Simulation summary

formula; method; remark; result
LaZn(110) [Pm-3m] on Y2SiO5(20-1) [C2/c]; r²SCAN+rVV10; this method failed a lab check: work of separation; work per unit area to separate the interface into two free surfaces 1.53 J m⁻²
LaGaO3(100) [Pnma] on La2O3(110) [Ia-3]; r²SCAN+rVV10; -; "work per unit area to separate the interface into two free surfaces 1.70 J m⁻²; smallest cross-interface atomic separation 2.01 angstrom; interface dipole potential 2.05 eV"
ZnSe(111)A [F-43m] on Ca2Si(001) [Pnma]; r²SCAN+rVV10; -; "work per unit area to separate the interface into two free surfaces 1.29 J m⁻²; smallest cross-interface atomic separation 2.37 angstrom; interface dipole potential 1.35 eV"
P63/mmc PtSb(10-10) on P63/mmc WS2(0001); r²SCAN+rVV10; this method failed a lab check: work of separation; work per unit area to separate the interface into two free surfaces 0.33 J m⁻²
Ba(110) on Mo2C(110); r²SCAN+rVV10; -; "reversible work per unit area to separate the interface into two free surfaces 2.17 J m⁻²; min(W_sep, 2γ_metal) 0.80 J m⁻²; wetting angle 0 degrees; equilibrium interfacial distance d0 2.17 angstrom"
ScBO3(10-11) [R-3c] on CsCuO(100) [Cmcm]; r²SCAN+rVV10; -; "work per unit area to separate the interface into two free surfaces 1.03 J m⁻²; smallest cross-interface atomic separation 1.98 angstrom; interface dipole potential 0.38 eV"
P63mc ZnO(11-20) on F-43m ZnS(100); r²SCAN+rVV10; -; "reversible work per unit area to separate the interface into two free surfaces 1.41 J m⁻²; min. cross-interface atomic distance 1.92 angstrom; interface dipole energy 0.41 eV"
Ag(111) on TiO2-terminated BaTiO3(001); r²SCAN+rVV10; this method failed a lab check: a work of adhesion's change between two substrates; "reversible work per unit area to separate the interface into two free surfaces 0.90 J m⁻²; min(W_sep, 2γ_metal) 0.90 J m⁻²; wetting angle 106 degrees"
YNiBi(110) [F-43m] on LaAlO3(110) [Pm-3m]; r²SCAN+rVV10; -; "work per unit area to separate the interface into two free surfaces 1.64 J m⁻²; smallest cross-interface atomic separation 2.03 angstrom; interface dipole potential 0.11 eV"
W2C(010) [Pbcn] on Nb2B3(010) [Cmcm]; r²SCAN+rVV10; -; "work per unit area to separate the interface into two free surfaces 4.75 J m⁻²; smallest cross-interface atomic separation 2.19 angstrom; V_CPD 0.28 eV"
Pm-3m ThRh3(100) on Fm-3m SrO(100); r²SCAN+rVV10; this method failed a lab check: work of separation; work per unit area to separate the interface into two free surfaces 1.47 J m⁻²
MoC(11-20) [P-6m2] on MgSiN2(100) [Pna2_1]; r²SCAN+rVV10; this method failed a lab check: work of separation; work per unit area to separate the interface into two free surfaces 3.18 J m⁻²